With GGA-PBE, we obtain for C54 titanium disilicide [Fddd, orthorhombic] ((001)-plane biaxial strain: +2.4%) a density of states within about 0.2 eV of the Fermi level of 0.366 states/eV per atom, an energy relative to the unstrained cell of 15.30 meV/atom and a mean in-plane stress, positive in tension of 6.758 GPa.
With PW91, we obtain for KLuSeTe [Pmm2] a computed smallest direct gap of 1.837 eV.
With GGA-PBE, we obtain for HgZnS2 [R3m] (at 2 GPa) a volume of 22.7 Å³/atom.
With WC, we obtain for orthorhombic PdCo₃Fe₄ [Cmmm, orthorhombic] (at the lattice parameters of Fe₄Co₃Ni) a density of states within about 0.2 eV of the Fermi level of 0.961 states/eV per atom, a spin polarisation near the Fermi level of -70.11 % and a largest spin moment on one atom of 2.760 μB.
Calculations on cubic PbZrBa₂O₆ [Fm-3m, cubic] ((001)-plane biaxial strain: -3%) with GGA-PBE yield a density of 7.379 g/cm³, a mean distance to the nearest neighbour of 2.245 Å, a shortest distance from O to its first shell of neighbours of 2.042 Å, a longest distance from O to its first shell of neighbours of 2.242 Å and a strain normal to the (001) plane of 2.105 %.
Calculations on B2 CoFe [Pm-3m, cubic] with revPBE yield a density of states within about 0.2 eV of the Fermi level of 0.667 states/eV per atom, a mean Fermi velocity of 4.093 10⁵ m/s, a spin polarisation near the Fermi level of -54.28 % and a largest spin moment on one atom of 2.840 μB. In experiments on CoFe (Pm-3m), the ordered moment is 2.8 μB (for Fe, ordered alloy, approximate, neutron diffraction and magnetization).
Calculations on delafossite ScAgO2 [R-3m] with GGA-PBEsol yield a static dielectric constant of 13.3.
Calculations on trigonal NiPtTe₂ [P-3m1, trigonal] with GGA-PBEsol yield a density of states within about 0.2 eV of the Fermi level of 0.647 states/eV per atom.
Calculations on monoclinic Zn₂Hg₂S₃Se [Pm, monoclinic] (at the lattice parameters of Cd₂Zn₂S₃Se) with HSE yield a computed smallest direct gap of 1.056 eV.
Calculations on KSrCO3F [P-6m2] (+1% biaxial strain in the (11-20) plane) with GGA-PBE (remark: without LO-TO splitting) yield a highest zone-center phonon of 1401 cm-1.
Calculations on KLi2BN2 [I4/mmm] with PET-MAD-S 1.6 (machine-learned potential) yield an elastic constant C44 of 23.38 GPa.
Calculations on Na2PtGeO4 [P-3m1] with PET-OMat-S (machine-learned potential) yield a volume of 14.9 Å³/atom.
Calculations on trigonal Zn₃MgO₄ [P3m1, trigonal] (-3.6% (0001) biaxial strain, out-of-plane dimension fixed) with GGA-PBEsol (remark: doubtful: the differences between the cells may be largely numerical noise or rounding) yield a hole mass (harmonic mean over directions) of 0.762 m_e.
With r²SCAN, we obtain for rhombohedral Li₂Cl₃ [R-3c, rhombohedral] (remark: doubtful: it includes the strain energy of another functional's geometry) a formation energy of -1.42 eV/atom.
Calculations on rhombohedral AgNi₃Li₃O₈ [R-3m, rhombohedral] with RPBE yield a density of states within about 0.4 eV of the Fermi level of 0.487 states/eV per atom, a spin polarisation near the Fermi level of 49.83 % and a largest spin moment on one atom of 0.622 μB.
Calculations on a two-dimensional (2D) nanosheet of MoWS₄ (in-plane ε_xx = ε_yy = +4%) with r²SCAN (remark: without LO-TO splitting) yield a highest zone-center phonon of 433 cm-1.
With vdW-DF-cx, we obtain for trigonal TiWS₂Se₂ [P3m1, trigonal] a density of states within about 0.2 eV of the Fermi level of 0.316 states/eV per atom.
With GGA-PBEsol, we obtain for ErVC2 [R-3m] a density of states at the Fermi level of 1.758 states/eV per atom, a mean Fermi velocity of 1.009 10⁵ m/s, a spin polarisation near the Fermi level of -85.91 % and a largest spin moment on one atom of 2.707 μB.
With GGA-PBE, we obtain for cubic HgCdCs₂H₆ [Fm-3m, cubic] a density of states within about 0.2 eV of the Fermi level of 0.126 states/eV per atom.
Calculations on ThSi [P63/mmc] (+3% uniaxial strain along [0001], other dimensions held) with GGA-PBEsol yield a lowest optical phonon at the zone centre (negative if imaginary) of 60.73 cm⁻¹.
Calculations on B2 nickel monoaluminide [Pm-3m, cubic] (10 GPa) with LDA yield a density of states within about 0.2 eV of the Fermi level of 0.377 states/eV per atom and a mean Fermi velocity of 7.818 10⁵ m/s.
With GGA-PBEsol, we obtain for hexagonal beryllium [P6₃/mmc, hexagonal] a density of states within about 0.2 eV of the Fermi level of 0.056 states/eV per atom.
Calculations on rhombohedral Al₄As₃Sb [R3m, rhombohedral] ((0001)-plane biaxial strain: +2%) with GFN1-xTB (tight binding) (remark: without LO-TO splitting) yield a highest zone-center phonon of 392 cm-1.
Calculations on hexagonal Bi₂In₂LuAs [P-6m2, hexagonal] (1.5 GPa) with LDA yield a lattice constant a of 4.641 Å, a lattice constant c of 10.70 Å, a density of 7.466 g/cm³, a mean distance to the nearest neighbour of 2.709 Å, a shortest distance from As to its first shell of neighbours of 2.633 Å and a longest distance from As to its first shell of neighbours of 2.679 Å.
With r2SCAN+rVV10, we obtain for rhombohedral GaInSeTe [R3m, rhombohedral] ((0001)-plane biaxial strain: -1.2%) a computed band gap of 0.92 eV.
Calculations on hexagonal SnIn₂MgO₆ [P-6m2, hexagonal] with MACE-MPA-0 (machine-learned potential) yield a bulk modulus of 139 GPa.
With r²SCAN, we obtain for orthorhombic Ir₂RuWO₈ [Cmmm, orthorhombic] a density of states within about 0.4 eV of the Fermi level of 0.346 states/eV per atom.
Calculations on monoclinic Pd₂CoRuSi₈ [P2/m, monoclinic] with GGA-PBE yield a computed band gap of 0.00 eV.
Calculations on monoclinic GeSi₂N₄ [Pm, monoclinic] ((001)-plane biaxial strain: +1%) with vdW-DF-cx yield an electron effective mass of 0.44 m_e.
With r²SCAN, we obtain for monoclinic TiZr₃O₆Te₂ [Pm, monoclinic] ((010)-plane biaxial strain: +1.6%) a lattice constant a of 6.244 Å, a lattice constant b of 3.606 Å, a lattice constant c of 9.271 Å, a density of 5.374 g/cm³, a mean distance to the nearest neighbour of 2.136 Å and a shortest distance from Te to its first shell of neighbours of 2.721 Å.
Calculations on cubic NiVSi [F-43m, cubic] with rSCAN yield a formation energy of -0.37 eV/atom.
Calculations on fluorite titanium(IV) oxide [Fm-3m, cubic] with GGA-PBE yield a shear modulus (Hill average) of 63.04 GPa, a Young's modulus (Hill average) of 174.6 GPa, an elastic constant C11 of 599.7 GPa, an elastic constant C12 of 77.90 GPa and an elastic constant C44 of 9.76 GPa. Experiment gives TiO2 (rutile, P42/mnm) a shear modulus of 112.04 GPa (single crystal, 298 K, Hill average from single-crystal constants, ultrasonic pulse) and a Young's modulus of 293 GPa (isotropic average).